Computed values

Compound  Space group  System  Method  Remark  Result
BaCaHfO<sub>6</sub>Zr  I-4  -1% isotropic strain within the (100) plane  DFT-r2SCAN  -  strain energy per atom 3.201 meV/atom; mean in-plane stress (negative in compression) -3.604 GPa
Ba2HfRuO6  P4/mmm  +1.6% biaxial strain in the (001) plane, other dimensions held  SevenNet-0 (machine-learned potential)  not the ground state  strain energy per atom 7.748 meV/atom; mean in-plane stress (negative in compression) 5.276 GPa
Ag6Cr2O8BrCl  P4mm  -3% uniaxial strain along [100]  PET-MAD-S 1.6+D3(BJ) (machine-learned potential)  -  strain energy per atom 2.583 meV/atom; applied uniaxial stress (σ > 0 for tension) -1.742 GPa
Cu<sub>5</sub>Pd  C2/m  +0.8% isotropic strain within the (010) plane  MEAM (force field)  -  strain energy per atom 1.057 meV/atom; mean in-plane stress (negative in compression) 1.742 GPa
Al<sub>2</sub>GaIn<sub>3</sub>N<sub>6</sub>  P3m1  -3% uniaxial deformation along [0001], cell otherwise fixed  MACE-MPA-0+D3(BJ) (machine-learned potential)  -  strain energy per atom 10.20 meV/atom; applied uniaxial stress (σ > 0 for tension) -8.271 GPa
Ba2ZrTiO6  P4/mmm  +1.5% uniaxial strain along [110]  PET-OMat-S+D3(BJ) (machine-learned potential)  -  strain energy per atom 2.399 meV/atom; applied uniaxial stress (σ > 0 for tension) 3.650 GPa
GeN<sub>4</sub>Si<sub>2</sub>  P2<sub>1</sub>/m  -3% isotropic strain within the (001) plane  DFT-PBEsol  doubtful  strain energy per atom 28.10 meV/atom
monoclinic GaInO<sub>3</sub>  C2/m  -1.5% uniaxial deformation along [010], cell otherwise fixed  PBE+D4  -  strain energy per atom 2.504 meV/atom; applied uniaxial stress (σ > 0 for tension) -4.301 GPa
HgSeTeZn  R3m  +2% uniaxial deformation along [11-20], cell otherwise fixed  PET-OMAD-S+D3(BJ) (machine-learned potential)  -  strain energy per atom 2.733 meV/atom; applied uniaxial stress (σ > 0 for tension) 1.591 GPa
O<sub>6</sub>Sr<sub>2</sub>TeZn  C2/m  +1.5% isotropic strain within the (001) plane  PET-MAD-S 1.6+D3(BJ) (machine-learned potential)  -  strain energy per atom 4.490 meV/atom; mean in-plane stress (negative in compression) 3.759 GPa
MoS<sub>2</sub>  -  2D form, uniaxial strain ε<sub>xx</sub> = +0.5%, x ∥ shortest lattice vector  DFT (LDA)  -  strain energy per atom 0.312 meV/atom; σ<sub>2D</sub> (uniaxial, tensile positive) 0.695 N/m
O<sub>6</sub>SnSr<sub>2</sub>Ti  I4/m  (100)-plane biaxial strain: -1.5%, cell clamped out of plane  DFT (LDA)  -  strain energy per atom 7.984 meV/atom; mean in-plane stress (negative in compression) -7.232 GPa